Task: estimate the r2SCAN+rVV10 result for the ligand transfer O* + Hacnac → O-H* + acnac* (acnac = 4-iminopent-2-en-2-olate), which hands acnac to a top Ti atom (originally bonded to 5 O) on clean rutile TiO2(110) surface (surface unit cell of 1.15 nm²) (remark: not checked against measurements; sensitive to the slab's thickness).
Answer: pre-reaction adsorption energy, negative for a bound state -2.12 eV and ΔE_rxn (separated reactants → product) -1.80 eV